Q: What does HSE06 hybrid DFT give for ScKS2 [P-3m1]?
A: The c13 is 21.48 GPa, the c33 is 109.5 GPa, the c44 is 24.18 GPa, the VRH Poisson's ratio is 0.250, the polycrystalline longitudinal elastic wave velocity vl is 5.942 km/s and the polycrystalline shear wave velocity is 3.431 km/s.